Calculations on the reaction Mo(CO)5* + H2 → Mo(CO)4(H2)* + CO on Mo(CO)₅* on a-HfO₂ (6.7 OH/nm², formed via Mo(CO)₆ → Mo(CO)₅* + CO) (1.19 nm² cell, gas at 10 Pa) with transition-state theory on optB88-vdW//r2SCAN+rVV10 (remark: not checked against measurements; one patch of a glass that a learned potential made; the ligand could probably leave far faster unaided) yield a log10 of the net turnover frequency in s⁻¹ at 150 °C, neglecting competing reactions of -7.3, a log10 of the net turnover frequency in s⁻¹ at 250 °C, neglecting competing reactions of -4.7, a log10 of the net turnover frequency in s⁻¹ at 350 °C, neglecting competing reactions of -3.0 and a log10 of the net turnover frequency in s⁻¹ at 450 °C, neglecting competing reactions of -1.8.